DFT results

At the r2SCAN meta-GGA level, a neutral Mg vacancy in Mg3Y [Pm-3m] (32-atom cell) shows a near-Fermi-level density of states (DOS, window half-width ≈ 0.4 eV) of 0.743 states/eV per atom.
According to PET-MAD-S 1.6 (machine-learned potential), a (10-10)-oriented surface of YPo [Fm-3m] (5.1 Å slab) has a surface energy γ of 0.37 J m⁻².